formula & space group & case & method & result \\
\hline
YSb3Te6 & R3m & - & optB86b-vdW & mass per unit volume 6.17 g/cm³; energy above the lowest-energy combination of other phases 12 meV/atom \\
Mg2CdZn2Te5 & I-4m2 & - & HSE & computed lowest direct bandgap 2.24 eV; mass per unit volume 4.80 g/cm³; energy above the lowest-energy combination of other phases 12 meV/atom \\
monoclinic HfMoSb$_{4}$ & Cm & temperature: 300, mass of: Hf, mass: 96.0 & Boltzmann equation in r²SCAN, with Hf's mass set to 96 & mean phonon Γ/ω at 300 K (r2SCAN BTE, atomic mass of one species altered) 0.66 %; share of κ$_{lat}$ due to interband phonon tunnelling at 300 K (r2SCAN, Boltzmann equation, mass substitution on one element) 0.74 %; r2SCAN BTE 4ph share of heat-carrying phonon scattering at T = 300 K with mass substitution on one element 2.5 %; mean free path above which phonons carry half of the heat at 300 K (Boltzmann transport equation, r²SCAN, altered mass for one element) 51.1 nm \\
Ti2V3C4 & C2/m & (31-2) surface & r²SCAN & vacuum work function 4.03 eV \\